Relaxed structures from a DFT study of the reaction O-Si(NCO)3* + H2O → O-Si(NCO)2(OH)* + HNCO (co-reactant's ligand exchange; following O-H* + Si(NCO)4 → O-Si(NCO)3* + HNCO; the grafted Si is bonded to one O of the surface) on amorphous SiO2 with 4.1 OH per nm²

They can include metastable forms, forms that only their symmetry keeps from distorting, and reference structures, such as a clean host or a free molecule. Many lattices were held, and may come from another functional. Learned potentials proposed many of the starting structures, and made any amorphous part.

A slab (2 C, 12 H, 2 N, 63 O and 30 Si atoms), relaxed in r2SCAN+rVV10 with the first 34 atoms held:
109
Lattice="12.0481 0 0 -0.1842 12.0409 0 0 0 27.5" pbc="T T F"
H 6.495 8.504 6
H 1.397 2.37 6.221
H 5.891 4.253 6.189
H 11.44 11.547 6.236
O 0.269 11.59 6.618
O 0.771 2.226 6.933
O 8.161 3.645 7.092
H 10.634 4.226 7.212
Si 6.606 3.958 7.436
Si 6.571 8.685 7.449
Si 0.771 0.764 7.654
O 7.192 10.182 7.744
H 2.94 4.14 7.884
Si 9.444 3.98 8.027
O 5.941 2.668 8.148
O 7.549 7.546 8.092
O 5.076 8.57 8.086
O 2.237 0.405 8.21
O 6.488 5.182 8.481
O 9.145 0.083 8.704
O 11.695 0.874 8.784
O 9.067 5.368 8.81
O 3.884 10.753 8.875
O 9.703 2.679 8.951
Si 7.654 6.183 8.968
Si 7.948 10.878 9
Si 3.326 0.06 9.346
Si 10.2 1.178 9.301
Si 4.285 9.267 9.312
O 8.806 9.659 9.647
O 2.968 8.441 9.835
O 6.863 11.426 10.101
O 5.329 9.28 10.562
O 2.308 11.819 10.685
Si 3.024 4.29 9.326
O 3.029 5.886 9.466
O 4.474 1.161 9.661
Si 5.364 2.512 9.661
O 4.391 3.746 9.994
O 1.816 3.558 10.123
O 7.328 6.409 10.542
Si 2.851 7.02 10.572
O 6.55 2.62 10.773
O 10.36 1.099 10.9
Si 9.183 9.48 11.217
O 1.4 6.776 11.256
O 11.759 3.281 11.548
O 10.665 10.012 11.491
O 4.122 7.046 11.594
O 9.067 3.199 11.731
Si 1.33 3.298 11.651
O 9.019 7.959 11.696
Si 7.105 11.501 11.718
Si 10.474 2.378 11.895
Si 4.972 8.404 11.925
O 7.986 0.873 12.034
Si 7.639 2.448 11.955
Si 7.683 7.079 11.964
Si 1.982 0.272 12.129
O 8.142 10.342 12.102
O 1.962 1.903 12.216
O 0.294 11.803 12.33
O 6.415 7.965 12.504
O 1.779 4.558 12.593
Si 1.195 6.081 12.716
Si 11.416 10.58 12.799
O 5.863 11.402 12.764
O 4.037 9.268 12.917
O 8.029 6.063 13.172
O 11.74 6.014 13.323
O 2.689 11.575 13.257
O 10.706 1.849 13.396
O 0.218 9.33 13.36
O 7.147 2.823 13.454
O 1.941 7.159 13.693
O 10.373 11.24 13.87
Si 3.328 10.269 13.982
Si 10.293 0.696 14.44
Si 1.11 8.409 14.36
Si 5.872 11.439 14.414
Si 8.352 6.529 14.703
H 7.643 8.782 14.694
O 8.751 0.998 14.842
Si 7.429 1.958 14.811
Si 11.437 6.214 14.938
O 2.256 9.437 14.885
O 7.079 10.474 14.913
O 6.209 0.906 14.984
O 8.285 8.105 14.97
O 4.471 10.851 14.953
O 9.845 6.104 15.131
O 0.053 7.669 15.354
O 7.3 5.669 15.638
O 11.188 0.865 15.783
O 0.076 5.061 15.829
H 7.4 10.621 15.816
H 7.359 3.947 15.863
O 7.607 3.008 16.032
H 11.505 4.407 16.201
H 7.044 6.098 16.46
H 9.326 3.2 16.614
O 10.274 3.153 16.864
Si 10.871 1.674 17.154
O 7.844 11.208 17.62
C 8.692 11.996 17.806
N 9.735 0.755 18.053
N 0.225 1.848 18.057
C 1.423 1.939 18.105
O 2.577 2.027 18.218
